DFT results

When K$_{7}$O$_{2}$Cl$_{3}$ [I4/mmm] is calculated with r2SCAN+rVV10, the E$_{f}$ is -1.72 eV atom⁻¹. We ran hybrid DFT (HSE06) on Hg$_{3}$Ga$_{2}$S$_{6}$ [R3] and found that its computed band gap is 1.75 eV. We ran DFT (r2SCAN) on LiNbO3-type LiTaO$_{3}$ and found that its modulus of elasticity in shear is 93 GPa and its Young's modulus is 226 GPa. Experiment gives it a shear modulus of 92.02 GPa (trigonal, 298 K, Hill average of single-crystal elastic constants) and a Young's modulus of 200 GPa (approximate value). We ran DFT (r2SCAN) on NbSiO$_{4}$ [I4$_{1}$/amd] and found that its maximum magnetic moment on an individual atom is 0.54 μ_B, its μ_0M_s is 0.00 T and its FM stabilisation energy against the most favourable competing order is -13 meV per magnetic atom. When Li2PbGeS4 [I-42m] is calculated with DFT (r2SCAN), the E$_{f}$ is -0.95 eV atom⁻¹. When Ba$_{3}$Rh$_{7}$B$_{2}$ [R$\bar{3}$m] is calculated with DFT (r2SCAN), the atomic volume is 17.5 Å3/atom. We ran hybrid DFT (HSE06) on Ga$_{2}$Te$_{2}$S [Imm2] and found that its computed direct gap E$_{g}$^dir is 2.43 eV. When YMgIn [P$\bar{6}$2m] is calculated with r2SCAN+rVV10, the E$_{f}$ is -0.53 eV atom⁻¹. We ran r2SCAN+U on K$_{2}$MoF$_{5}$ [C2/c] and found that its bulk modulus K is 34 GPa. When CuRuO$_{4}$ [Pnc2] is calculated with DFT (r2SCAN), the bulk modulus K is 192 GPa. When Hf$_{5}$Ge$_{3}$ [P6$_{3}$/mcm] is calculated with DFT (r2SCAN), the mass per unit volume is 12.20 g/cm3, the energy relative to competing phases is 7 meV per atom, the cohesive energy per atom is 6.22 eV atom⁻¹ and the density of states at the Fermi energy is 0.37 per eV per atom. We ran DFT (r2SCAN) on Tb$_{5}$GeSi$_{2}$ [Cmcm] and found that its modulus of elasticity in shear is 52.8 GPa and its Young's modulus is 128 GPa. We ran DFT (r2SCAN) on the (001) surface of Sr2AlO3F [P4/nmm] and found that its ionisation energy is 3.62 eV. When diamond-cubic Ge is calculated with r2SCAN+rVV10, the modulus of elasticity in shear is 55.4 GPa and the Young's modulus is 133 GPa. Experiment gives Ge (Fd-3m) a shear modulus of 54.6 GPa and a Young's modulus of 131.6 GPa (isotropic aggregate from single-crystal data). We ran DFT (r2SCAN) on a (1 0 3) slab of La$_{2}$Co$_{2}$O$_{3}$S$_{2}$ [I4/mmm] and found that its specific surface energy is 0.78 J m-2. When a (12$\bar{3}$0) slab of NaNb$_{6}$Se$_{8}$ [P$\bar{3}$] is calculated with DFT (r2SCAN), the specific surface energy is 0.83 J m-2.